1. [Zr(C5H8NO2)(OH)3(H2O)] species in an aqueous medium, octahedral, singlet, ligand bound by 1 amine N and 1 carboxyl O; ligand, in any protonation state: L-prolinate: ωB97M-V/SMD//B3LYP-D4 with 12 explicit outer waters total intrinsic atomic orbital charge on the outer waters 0.03 e
2. dication [Co(C3H4N2)(OH)(H2O)4]²⁺ in water, octahedral, singlet, ligand bound by 1 ring N, protonated at ring N; ligand, in any protonation state: imidazole: ωB97M-V/SMD//B3LYP-D4 with 12 explicit outer waters total intrinsic atomic orbital charge on the outer waters 0.53 e
3. aqueous [Ru(NO3)2(H2O)4], octahedral, singlet, ligand bound by 2 O; ligand, in any protonation state: nitrate: ωB97M-V/SMD//B3LYP-D4 with 12 explicit outer waters total intrinsic atomic orbital charge on the outer waters 0.17 e
4. [Cd(H3SiO4)(OH)(H2O)4] species in an aqueous medium, octahedral, singlet, ligand bound by 1 O, protonated at O ×3; ligand, in any protonation state: silicate: ωB97M-V/SMD//B3LYP-D4 with 12 explicit outer waters total intrinsic atomic orbital charge on the outer waters 0.04 e
5. aqueous [Mg(C6H4O2)(OH)(H2O)2]⁻, trigonal bipyramidal, singlet, ligand bound by 2 phenolic O; ligand, in any protonation state: catecholate: ωB97M-V/SMD//B3LYP-D4 with 12 explicit outer waters total intrinsic atomic orbital charge on the outer waters -0.38 e
6. aqueous [Hf(C3H4O3)(H2O)6]²⁺, dodecahedral, singlet, ligand bound by 1 alcohol O and 1 carboxyl O; ligand, in any protonation state: L-lactate: ωB97M-V/SMD//B3LYP-D4 with 12 explicit outer waters total intrinsic atomic orbital charge on the outer waters 0.69 e
7. [GeCl(OH)2]⁻ dissolved in water, trigonal pyramidal, singlet: ωB97M-V/SMD//B3LYP-D4 with 12 explicit outer waters total intrinsic atomic orbital charge on the outer waters -0.30 e
8. [Ge(H2PO4)2(OH)3(H2O)]⁻ dissolved in water, octahedral, singlet, ligand bound by 2 phosphoryl O, protonated at phosphoryl O ×4; ligand, in any protonation state: phosphate: ωB97M-V/SMD//B3LYP-D4 with 12 explicit outer waters total intrinsic atomic orbital charge on the outer waters -0.02 e
9. [Ta(C6H6NO6)(OH)2(H2O)] species in an aqueous medium, pentagonal bipyramidal, singlet, ligand bound by 1 amine N and 3 carboxyl O; ligand, in any protonation state: nitrilotriacetate: ωB97M-V/SMD//B3LYP-D4 with 12 explicit outer waters total intrinsic atomic orbital charge on the outer waters 0.08 e
10. TeO(C2O4)(OH)4²⁻ ion in water solution, octahedral, singlet, ligand bound by 1 carboxyl O; ligand, in any protonation state: oxalate: ωB97M-V/SMD//B3LYP-D4 with 12 explicit outer waters total intrinsic atomic orbital charge on the outer waters -0.50 e
11. [Sc(C10H12N2O8)(H2O)]⁻ dissolved in water, pentagonal bipyramidal, singlet, ligand bound by 2 amine N and 4 carboxyl O; ligand, in any protonation state: ethylenediaminetetraacetate: ωB97M-V/SMD//B3LYP-D4 with 12 explicit outer waters (remark: a structure keeps a stray imaginary mode) total intrinsic atomic orbital charge on the outer waters -0.21 e
12. water-solvated [Ir(NH3)4(H2O)2]⁴⁺ cation, octahedral, doublet: ωB97M-V/SMD//B3LYP-D4 with 12 explicit outer waters (remark: a structure keeps a stray imaginary mode; a species often fell apart among outer waters) total intrinsic atomic orbital charge on the outer waters 0.87 e
13. Pt(SO4)2(H2O)2²⁻ ion in water solution, square planar, singlet, ligand bound by 2 sulfuryl O; ligand, in any protonation state: sulfate: ωB97M-V/SMD//B3LYP-D4 with 12 explicit outer waters total intrinsic atomic orbital charge on the outer waters -0.26 e
14. [InI2(H2O)4]⁺ dissolved in water, octahedral, singlet: ωB97M-V/SMD//B3LYP-D4 with 12 explicit outer waters total intrinsic atomic orbital charge on the outer waters 0.55 e
15. dication [Mn(C3H4N2)2(H2O)4]²⁺ in water, octahedral, sextet, ligand bound by 2 ring N, protonated at ring N ×2; ligand, in any protonation state: imidazole: ωB97M-V/SMD//B3LYP-D4 with 12 explicit outer waters total intrinsic atomic orbital charge on the outer waters 0.39 e